| compound | system | functional | remark | incorporation energy (negative if favourable) [eV] |
|---|---|---|---|---|
| clean Si(001)-(2×1) under +1.5% biaxial strain | reaction C (adatom) + Si (top layer) → C (top layer) + Si (adatom) (incorporation of an adatom), surface supercell of 2.44 nm² | rev-vdW-DF2//r2SCAN+rVV10 | not checked against measurements; a bare dimer is flat rather than buckled in some state; on this stretched face a flat dimer may be lower | -0.57 |